Computed values

With HISS+SOC, we obtain for the (11-20) facet of nickel gold tin antimonide NiAuSnSb [P3m1] (6.2-Å-thick slab) a calculated band gap Eg of 0.00 eV.

Calculations on the (100) surface of HfRhNiZn [I-4m2] (10.1 Å film) with r2SCAN+rVV10 yield a WF of 4.39 eV.